compound; symmetry; theory; largest longitudinal piezoelectric stress coefficient [C/m²]; largest longitudinal piezoelectric strain coefficient [pC/N]; largest longitudinal piezoelectric voltage coefficient [mV m/N]; largest piezoelectric shear coefficient [pC/N]; hydrostatic piezoelectric coefficient [pC/N]; largest coupling of a longitudinal thickness vibration [%]
Cs3F6Nb2O6Ta; Pc; r²SCAN; 4.27; 52.8; 128.3; 78.4; 11.9; 46.7